{"compound": "a-SiO2 surface at a coverage of 4.1 OH/nm²", "system": "band of the rock of CH3 bonded to Si (the 2nd highest in wavenumber of 3 such; one mode per cell) at the reacting site after the step O-H* + SiMe3(NMe2) → O-SiMe2(NMe2)* + CH4, 1.5 nm² cell", "method": "r2SCAN+rVV10", "remark": "not checked against measurements; one small patch, and a learned potential made the glass; noisy force constants; the product may have lower forms", "infrared intensity (per cell, field normal to the surface) [km/mol]": 1.6}
{"compound": "otherwise H-saturated Si(110) surface", "system": "band of the Si-H stretch of SiH bonded to three Si (2 modes per cell) at the reacting site after the step Cl* + H* → HCl(g) (at two bonded surface atoms (Si-Cl and Ge-H)), 1.3 nm² cell", "method": "PBEsol", "remark": "not checked against measurements; the product may have lower forms; rough, from few k-points", "infrared intensity (per cell, summed over both in-plane directions) [km/mol]": 140}